compound & system & method & remark & result \\
\hline
Si(110), with one F on each top Si atom & etch step (*Si)SiF3 + Cl(g) → *Si• + SiClF3(g) (Cl• breaking the last Si-Si back bond; once the site has reacted with 2 F2), 1.25 nm² cell & HSE06-D3(BJ)//r²SCAN+rVV10 with a ωB97M-V cluster correction & not checked against measurements; without the halogen atom's spin-orbit coupling & adsorption energy E_ads prior to reaction, with negative values for exothermic adsorption -0.11 eV \\
surface of dried amorphous SiO2, with exposed Si atoms under strain and 1.4 free OH per square nanometre & C atom (bonded to 3 H and C; 2.2 Å above the adsorbate-free surface's top heavy atom) of intact adsorbed iPrOH, adsorbed at a surface density of 0.69 × 10¹⁴ per cm² & HSE06 ΔSCF on r²SCAN+rVV10 geometries & not checked against measurements; one small patch, and a learned potential made the glass; the surface is metastable, as it has a lower form; at best metastable, as a reacted form is lower & core-level C 1s binding-energy shift relative to C bonded to 3 H and C in gaseous iPrOH, a mean over 2 such atoms 1.35 eV \\
hydroxylated (-111)-oriented monoclinic HfO2 surface with 2.3 × 10¹⁴ terminal and 2.3 × 10¹⁴ bridging OH per cm² & band of the bend of OH bonded to two Hf (the lower in wavenumber of 2 such; 2 modes per cell) at the reacting site after the step O-H* + MoOCl4 → O-MoOCl3* + HCl, lateral cell size 1.3 nm² & rev-vdW-DF2 & such values missed their lab check in r2SCAN+rVV10; other bonds also changed, which the equation doesn't show; the product may have lower forms; less sure, as it couples to atoms that were held & ω_harm (intensity-weighted mean) 723 cm-1 \\
RhCl(CO) adsorbed on Si-terminated MnP-type RhSi(011) (axes b < a < c) precovered with 3.8 Cl per nm² & 1.58 nm² cell & RPBE//rev-vdW-DF2 & the same calculation in rev-vdW-DF2 missed its lab check on clean surfaces; an adsorbed state may be short-lived & adsorption energy penalty vs. the clean surface (positive = weaker binding) 0.34 eV \\